Calculated properties

Formula & Symmetry & System & Method & Remark & ⁹¹Zr dipolar hyperfine term T (A∥ = a_iso + 2T) [MHz] \\
\hline
ordered Hf0.5Zr0.5O2 & Pc & H–F defect pair (H_i–F_O), polar orthorhombic phase, Hf and Zr in alternate (001) planes, charge +1, spin 1/2, on the O site with 1 Hf and 2 Zr at a mean 2.11 Å, about C1 symmetry, nucleus: Zr with 6 O at 2.10 to 2.40 Å and 1 F at 2.20 Å, with the most spin & DD-PBE0 on HSE06 geometries & hardly checked against measurements for such a metal; this charge is never the stable one; the orbital term is left out, and may be large; the isotropic part lacks core polarization & -12.9 \\
monoclinic ZrO2 & P2_1/c & F substitutional on O (F_O), charge 0, spin 1/2, on the O site with 3 Zr at a mean 2.09 Å, about C1 symmetry, nucleus: Zr with 7 O at 2.06 to 2.29 Å, 5.73 Å from the atom with the most spin & DD-PBE0 on HSE06 geometries & hardly checked against measurements for such a metal; the orbital term is left out, and may be large; the isotropic part lacks core polarization & 0.46 \\